According to PET-OMAD-S (machine-learned potential), Hg$_2$Te$_3$Zn(11-20) [P3m1, trigonal] (t$_{film}$ = 9.0 Å) has an E$_{surf}$ of 0.17 J/m^2.
At the DFT (PBEsol) level, the (010) surface of Al6PAs5 [Cm] (6.0 Å film) shows an E$_{surf}$ of 0.87 J/m^2.